Computed values

compound, system, method, fraction of the surface covered by the molecules' van der Waals spheres, diameter of the widest opening [Å], mean height of the molecules' top atoms above the surface [Å]
"OH-covered m-HfO₂(1̄11) (terminal hydroxyls: 2.3 nm⁻², bridging hydroxyls: 2.3 nm⁻²)", "inhibitor layer of butanethiol (bound by BuSH + OH* → C4H9S* + H2O), 1.31 nm² cell, 0.8 molecules per nm²", r2SCAN+rVV10, 0.25, 8.1, 3.0